Computed values

compound; space group; case; theory; remark; result
monoclinic Y6Te2S; C2/m; -; DFT-PBEsol; doubtful: the cell's symmetry or starting geometry may have kept it from a lower structure; density of states within about 0.2 eV of the Fermi level 1.139 states/eV per atom
cubic Ba2UMnS6; Fm-3m; uniaxial strain ∥ [110]: +1%; DFT-PBEsol; -; net magnetic moment 0.5 μB per atom
cesium sodium scandium chloride double perovskite; Fm-3m; at the lattice parameters of Cs2NaTbCl6; hybrid DFT (HSE06); doubtful; hole mass (harmonic mean over directions) 2.104 m_e
orthorhombic Ga2SeTe2; Imm2; -; DFT-PBEsol; -; elastic Debye temperature 194.5 K
1T-HfS2; P-3m1; +2% uniaxial strain along [0001]; DFT (LDA); -; hole mass (harmonic mean over directions) 0.339 m_e
hexagonal DyFe3B2; P6/mmm; -; OFR2; doubtful; density of states within about 0.2 eV of the Fermi level 1.245 states/eV per atom
F; Fmmm; at 2 GPa; rev-vdW-DF2; -; computed smallest direct gap 1.721 eV
Ba5Sr3Ca2Zn2; I4mm; I4mm order with 47% unlike pairs; HSE12s+SOC; doubtful: it includes the strain energy of another functional's geometry; energy relative to the Imm2 order -7.474 meV/atom
β-berlinite (aluminum phosphate); -; +2% (0001) biaxial strain, out-of-plane dimension fixed; DFT (r2SCAN); doubtful; hole mass (harmonic mean over directions) 2.917 m_e
spinel cadmium aluminate; Fd-3m; at 4 GPa; OFR2; -; volume 10 Å³ per atom
orthorhombic MoCoPt2; Pmm2; ↑↑ spin arrangement; DFT (r2SCAN); doubtful; volume 14 Å³ per atom
TaHf2SSe5; Cm; -; DFT (LDA); -; density of states within about 0.2 eV of the Fermi level 0.339 states/eV per atom
tetragonal Ag3VSe4; P-42m; -; PBEsol+DMFT; -; "largest lasting moment of a d shell in the paramagnet 0.097 μB; largest instantaneous moment of a d shell 1.787 μB"
Mo3MnSe8; R-3m; on the lattice of Cr3MnSe8; PBEsol+DMFT; -; "largest lasting moment of a d shell in the paramagnet 3.301 μB; largest instantaneous moment of a d shell 3.526 μB"
tetragonal Hf3Pb2; P4/mbm; -; hybrid DFT (HSE06); -; computed band gap 0.0 eV
tetragonal PdPt4Ni3; I4/mmm; -; DFT (r2SCAN); -; computed band gap 0.0 eV